Computed values

aqueous oxidation of the Si-As bond of Si(OH)3-AsH2 (a cluster model of arsenic-doped silicon) by H2O2, 3 more waters included explicitly, 1 mol dm⁻³ etchant, oxidation proceeds stepwise; PBE0-D3(BJ)/SMD//B3LYP-D4 (remark: this method missed its lab check; the change with temperature is unreliable); log10 of the Eyring rate per bond in s⁻¹ (80 °C, 1 mol/L of etchant) -1.1
aqueous Si-O scission with HF2⁻ as the etching species (Si(OH)3-OSi(OH)3 cluster for SiO2), 2 additional explicit water molecules, 1 M etchant, associative mechanism; LC-ωPBE-D3(BJ)/SMD//B3LYP-D4 (remark: this method missed its lab check; the change with temperature is unreliable); log10 of the Eyring rate per bond in s⁻¹ (80 °C, 1 mol/L of etchant) 5.2
the aqueous cleavage of the Si-O bond of Si(OH)3-OAl(OH)3⁻ (a cluster model of a silicate of Al) by water (helped by H3PO4), 3 further explicit waters, etchant at 1 mol/L, associative path; LC-ωPBE-D3(BJ)/SMD//B3LYP-D4 (remark: this method missed its lab check; the change with temperature is unreliable; the metal has fewer neighbors than in many solids, so may react far more easily than its film; the metal may hold too few waters; forms with a further bridge, which can be much lower, were left out); log10 of the Eyring rate per bond in s⁻¹ (80 °C, 1 mol/L of etchant) 0.6; log10 of the Eyring rate per bond in s⁻¹ (160 °C, 1 mol/L of etchant) 0.7
H3PO4 attack on a Ga(OH)2(H2O)-AsH2 cluster representing GaAs with Ga–As bond rupture in aqueous medium, 1 further explicit water, etchant at 1 mol/L, a path on which the metal first binds the new group; ωB97M-V/C-PCM//B3LYP-D4 (remark: this method missed its lab check; the change with temperature is unreliable; the metal has fewer neighbors than in many solids, so may react far more easily than its film; the metal may hold too few waters; ωB97M-V's barriers on metals are below measured ones); log10 of the Eyring rate per bond in s⁻¹ (80 °C, 1 mol/L of etchant) 1.9; log10 of the Eyring rate per bond in s⁻¹ (160 °C, 1 mol/L of etchant) 4.1
aqueous cleavage of the Si-O bond of SiF2-O in the ring SiF2O(SiH2O)3 (a cluster model of SiO2) by OH⁻, 3 additional explicit water molecules, 1 M etchant, associative mechanism; PBE0-D3(BJ)/SMD//B3LYP-D4 (remark: this method missed its lab check; the change with temperature is unreliable); log10 of the Eyring rate per bond in s⁻¹ (80 °C, 1 mol/L of etchant) 4.4
Ge(SiH3)(OH)2-SiH3 + HO2⁻ reaction in aqueous solution (Ge–Si bond oxidation, SiGe cluster model), 1 further explicit water, etchant at 1 mol/L, multistep oxidation; DLPNO-CCSD(T)/CBS//B3LYP-D4 plus ωB97M-V/SMD solvation (remark: this method missed its lab check; the change with temperature is unreliable; with so few waters the separated reactants lie too high, so the etchant seems too reactive; ωB97M-V's barriers for Ge and SiGe are far above those from measured etch rates); log10 of the Eyring rate per bond in s⁻¹ (80 °C, 1 mol/L of etchant) 8.2
Ge-Ge bond cleavage by HF in the germanium cluster model Ge(GeH3)3-GeH3 in water, 3 additional explicit water molecules, 1 M etchant, direct pathway without adduct formation; PBE0-D3(BJ)/SMD//B3LYP-D4 (remark: this method missed its lab check; the change with temperature is unreliable; ωB97M-V's barriers for Ge and SiGe are far above those from measured etch rates); log10 of the Eyring rate per bond in s⁻¹ (80 °C, 1 mol/L of etchant) -15.5
borosilicate glass B-O scission by H2SO4 (aqueous, cluster model B(OH)2-OSi(OH)3), with 3 extra water molecules treated explicitly, 1 mol L⁻¹ preassembled etchant, via an associative pathway; LC-ωPBE-D3(BJ)/SMD//B3LYP-D4 (remark: this method missed its lab check; the change with temperature is unreliable); log10 of the Eyring rate per bond in s⁻¹ (80 °C, 1 mol/L of preassociated etchant) 2.0; log10 of the Eyring rate per bond in s⁻¹ (160 °C, 1 mol/L of preassociated etchant) 2.1
HBr attack on a Ti(OH)3-OTi(OH)3 cluster representing TiO2 with Ti–O bond rupture in aqueous medium, microsolvated by 3 additional H2O, c(preassociated etchant) = 1 mol/L, entering ligand first adds to the metal center; ωB97M-V/C-PCM//B3LYP-D4 (remark: this method missed its lab check; the change with temperature is unreliable; the metal has fewer neighbors than in many solids, so may react far more easily than its film; the metal may hold too few waters; ωB97M-V's barriers on metals are below measured ones; forms with a further bridge, which can be much lower, were left out); log10 of the Eyring rate per bond in s⁻¹ (80 °C, 1 mol/L of preassociated etchant) 4.1
aqueous cleavage of the Si-Cl bond of Si(OSiH3)3-Cl (a cluster model of SiO2 with leftover Cl) by water, direct mechanism in pure water, no adduct, 3 extra explicit H2O; PBE0-D3(BJ)/SMD//B3LYP-D4 (remark: this method missed its lab check; the change with temperature is unreliable); log10 of the Eyring rate per bond in s⁻¹ (80 °C, in pure water) 3.5; log10 of the Eyring rate per bond in s⁻¹ (160 °C, in pure water) 3.7
aqueous cleavage of the Si-O bond of Si(CH3)3-OSi(OH)3 (a cluster model of a silylated oxide or low-k film) by two HF, extra explicit H2O: 3, etchant: 1 mol/L, preassociated, pathway: direct, no adduct; PBE0-D3(BJ)/SMD//B3LYP-D4 (remark: this method missed its lab check; the change with temperature is unreliable); log10 of the Eyring rate per bond in s⁻¹ (80 °C, 1 mol/L of preassociated etchant) -3.1
the aqueous cleavage of the Si-H bond of Si(GeH3)2(OH)-H (a cluster model of SiGe) by water, 3 further explicit waters, in pure water, associative path; PBE0-D3(BJ)/SMD//B3LYP-D4 (remark: this method missed its lab check; the change with temperature is unreliable); log10 of the Eyring rate per bond in s⁻¹ (80 °C, in pure water) -2.1; log10 of the Eyring rate per bond in s⁻¹ (160 °C, in pure water) -0.9
Si–Si bond rupture on H₂O attack in aqueous medium (silicon represented by the cluster Si(OH)3–SiH2OH), extra explicit H2O: 3, medium: pure water, mechanism: associative; r2SCAN-D4/SMD//B3LYP-D4 (remark: this method missed its lab check; the change with temperature is unreliable); log10 of the Eyring rate per bond in s⁻¹ (80 °C, in pure water) -3.3; log10 of the Eyring rate per bond in s⁻¹ (160 °C, in pure water) -2.2
aqueous Si-O scission with OH⁻ as the etching species (Si(OH)3-OSiH3 cluster for SiO2), 4 additional explicit water molecules, 1 M etchant, associative mechanism; ωB97M-V/C-PCM//B3LYP-D4 (remark: this method missed its lab check; the change with temperature is unreliable); log10 of the Eyring rate per bond in s⁻¹ (80 °C, 1 mol/L of etchant) 4.0
the aqueous cleavage of the Si-O bond of Si(OH)3-OSiH3 (a cluster model of SiO2) by F⁻, no further explicit waters, etchant at 1 mol/L, associative path; ωB97M-V/C-PCM//B3LYP-D4 (remark: this method missed its lab check; the change with temperature is unreliable; with so few waters the separated reactants lie too high, so the etchant seems too reactive); log10 of the Eyring rate per bond in s⁻¹ (80 °C, 1 mol/L of etchant) 6.9
Si–H bond scission by OH⁻(aq) in the SiGe model cluster SiH2(GeH3)–H, 3 additional explicit water molecules, 1 M etchant, associative mechanism; ωB97M-V/C-PCM//B3LYP-D4 (remark: this method missed its lab check; the change with temperature is unreliable); log10 of the Eyring rate per bond in s⁻¹ (80 °C, 1 mol/L of etchant) 1.8
H3PO4 attack on a Si(OH)3-N(CH3)2 cluster representing SiCN with Si–N bond rupture in aqueous medium, 3 additional explicit water molecules, 1 M etchant, associative mechanism; LC-ωPBE-D3(BJ)/SMD//B3LYP-D4 (remark: this method missed its lab check; the change with temperature is unreliable; ωB97M-V's Si-N barriers are far below those from measured etch rates); log10 of the Eyring rate per bond in s⁻¹ (80 °C, 1 mol/L of etchant) 8.0; log10 of the Eyring rate per bond in s⁻¹ (160 °C, 1 mol/L of etchant) 9.0
aqueous oxidation of the Si-C bond of Si(OH)3-CH3 (a cluster model of a low-k organosilicate) by peracetic acid, 3 more waters included explicitly, 1 mol dm⁻³ etchant, oxidation proceeds stepwise; ωB97M-V/C-PCM//B3LYP-D4 (remark: this method missed its lab check; the change with temperature is unreliable; probably too high, as this functional overestimates saddles with a long O-O bond); log10 of the Eyring rate per bond in s⁻¹ (80 °C, 1 mol/L of etchant) -14.3
Si-O scission by HF2⁻ (aqueous, HSQ cluster model SiH2(OSiH3)-OSiH3), 3 additional explicit water molecules, 1 M etchant, associative mechanism; ωB97M-V/C-PCM//B3LYP-D4 (remark: this method missed its lab check; the change with temperature is unreliable); log10 of the Eyring rate per bond in s⁻¹ (80 °C, 1 mol/L of etchant) 4.4
the aqueous cleavage of the Si-N bond of Si(OH)2F-NHSiH3 (a cluster model of silicon nitride) by HF, 3 further explicit waters, etchant at 1 mol/L, associative path; DLPNO-CCSD(T)/CBS//B3LYP-D4 plus ωB97M-V/SMD solvation (remark: this method missed its lab check; the change with temperature is unreliable; ωB97M-V's Si-N barriers are far below those from measured etch rates); log10 of the Eyring rate per bond in s⁻¹ (80 °C, 1 mol/L of etchant) 3.6
acid-hydrolytic rupture of the Si–N linkage of Si(NH2)2(OH)-NH2 (a molecular model of silicon nitride) by H3O⁺ in aqueous media, 3 additional explicit water molecules, 1 M etchant, associative mechanism; LC-ωPBE-D3(BJ)/SMD//B3LYP-D4 (remark: this method missed its lab check; the change with temperature is unreliable; ωB97M-V's Si-N barriers are far below those from measured etch rates); log10 of the Eyring rate per bond in s⁻¹ (80 °C, 1 mol/L of etchant) 7.3; log10 of the Eyring rate per bond in s⁻¹ (160 °C, 1 mol/L of etchant) 8.6
the aqueous cleavage of the Ge-O bond of GeH3-OH by HF, 3 further explicit waters, etchant at 1 mol/L, associative path; r2SCAN-D4/SMD//B3LYP-D4 (remark: this method missed its lab check; the change with temperature is unreliable); log10 of the Eyring rate per bond in s⁻¹ (80 °C, 1 mol/L of etchant) 3.6
hydrolytic scission by liquid water of the silicon–nitrogen bond in SiH2(NH2)-NHSiH3 (a cluster representing hydrogen-rich nitride or polysilazane), extra explicit H2O: 3, medium: pure water, mechanism: associative; r2SCAN-D4/SMD//B3LYP-D4 (remark: this method missed its lab check; the change with temperature is unreliable; ωB97M-V's Si-N barriers are far below those from measured etch rates); log10 of the Eyring rate per bond in s⁻¹ (80 °C, in pure water) 1.2; log10 of the Eyring rate per bond in s⁻¹ (160 °C, in pure water) 1.8
aqueous cleavage of the Si-Si bond of SiH(OSiH3)(SiH3)-SiH3 (a cluster model of silicon's native oxide) by F⁻, 3 additional explicit water molecules, 1 M etchant, associative mechanism; LC-ωPBE-D3(BJ)/SMD//B3LYP-D4 (remark: this method missed its lab check; the change with temperature is unreliable; B3LYP-D4 and ωB97M-V disagree, so the saddle may be misplaced); log10 of the Eyring rate per bond in s⁻¹ (80 °C, 1 mol/L of etchant) -1.7